| formula | case | theory | remark | DOS(EF) of cation plane 13 [per eV per cation] | DOS(EF) of cation plane 14 [per eV per cation] | DOS(EF) of cation plane 15 [per eV per cation] | DOS(EF) of cation plane 16 [per eV per cation] |
|---|---|---|---|---|---|---|---|
| short-circuited Au(001)/PbTiO3(001)/Au(001) capacitor with a tetragonal P4mm film | film 16 cation planes thick, bottom/top terminal layers TiO2/PbO, fcc Au electrodes adopting the film's in-plane lattice parameter, abrupt, single-domain, polarization directed toward the upper interface, layer count begins at the interface the polarization points away from | r²SCAN+rVV10 | not checked against measurements; the electrode is strained by up to 5.7% | 0.0012 | 0.0054 | 0.021 | 0.14 |